Calculations on Se_Ge in diamond-cubic germanium (space group Fd-3m, cubic) (neutral) with DFT-r2SCAN (remark: rough, as its electronic state depends on the k-points) yield a displacement of Se from the lattice site of 0.02 Å. Calculations on Se_C in 3C-silicon carbide (space group F-43m, cubic) (charge +2) with DFT-r2SCAN yield a displacement of Se from the lattice site of 0.00 Å. Calculations on Se_O in wurtzite zinc(II) oxide (space group P63mc, hexagonal) (neutral) with DFT-r2SCAN yield a displacement of Se from the lattice site of 0.05 Å.